Computed values

optB88-vdW predicts that a neutral Ge vacancy (site 4 of 4) in SnGe4 (space group C2/m) (30-atom cell) has a density of states within about 0.4 eV of the Fermi energy of 0.240 states/eV per atom.

HSE06 predicts that a neutral interstitial B atom in CsCl-type CaPd (32-atom cell) has a density of states within about 0.4 eV of the Fermi energy of 0.338 states/eV per atom.

LDA gives Mg2YAg (space group No. 44) a density of states within about 0.4 eV of the Fermi energy of 0.576 states/eV per atom.

r2SCAN+rVV10 gives Si incorporated on the C sublattice (site 3 of 3) in Ti5RuAlC3 (space group No. 160) (1 in 12) a density of states within about 0.4 eV of the Fermi energy of 0.453 states/eV per atom.